orthorhombic La2Ni3Pd4 (Fmmm) by HSE06 => energy of formation -0.58 eV/atom
orthorhombic Ti3Ir2CuGaAl2 (Amm2) by PBEsol => energy of formation -0.70 eV/atom
Zr4TiZn (P4/mmm) by MACE-MPA-0 (machine-learned potential) (remark: doubtful: it relaxed to a cell whose proportions differ from the given one's by over 8%) => energy of formation -0.06 eV/atom
orthorhombic Au3Ag4 (Immm) by MACE-MPA-0 (machine-learned potential) => energy of formation -0.05 eV/atom